DFT results

| crystal | space group | system | method | remark | result |
|---|---|---|---|---|---|
| scheelite-type YAsO4 | I41/a | - | HSE06 | - | E_f -2.50 eV/atom |
| triclinic HgGaAlS3Se | P1, #1 | -3% biaxial strain in the (010) plane | PBEsol | - | energy difference ΔE with respect to the unstrained lattice 10.34 meV atom⁻¹; mean in-plane stress (negative in compression) -2.467 GPa |
| Au4Cu2Ga | I4/mmm | - | HSEsol | - | calculated band gap 0.00 eV |
| monoclinic Na2ScSbS4 | P2/m, #10 | on the lattice of Na2ScSbSe4 | PBEsol | without LO-TO splitting | highest-frequency Γ mode without LO–TO splitting 264 cm^-1 |
| orthorhombic CrNi2 | Immm, #71 | on the lattice of MoNi2 | HSE06 | - | softest optical mode frequency at q = 0 (negative if unstable) 140.1 cm^-1 |
| tetragonal BeCuGe2As4 | I-42m, #121 | - | PBEsol | - | E_f -0.04 eV/atom |
| orthorhombic Nb11Os | Immm, #71 | - | HISS | - | mean density of states in a window of roughly ±0.4 eV centred on E_F 0.859 states/eV per atom |
| trigonal RaSr2Se3 | P-3m1, #164 | +1% biaxial strain in the (11-20) plane | r2SCAN | - | ε_⊥ (normal to the (11-20) plane) -0.676 % |
| cubic NiCuIn | F-43m, #216 | on the lattice of NiAuIn | r2SCAN | - | net magnetic moment μ 0.00 Bohr magnetons per atom |
| cubic ScPtCuIn | F-43m, #216 | - | r2SCAN | without LO-TO splitting | highest-frequency Γ mode without LO–TO splitting 226 cm^-1 |
| hexagonal LiCaP | P-62m, #189 | - | PBEsol | doubtful | average high-frequency dielectric constant 8.514; static refractive index n(0) averaged over directions 2.918 |
| Lu3C | Immm | - | HSE06 | without LO-TO splitting | highest-frequency Γ mode without LO–TO splitting 399 cm^-1 |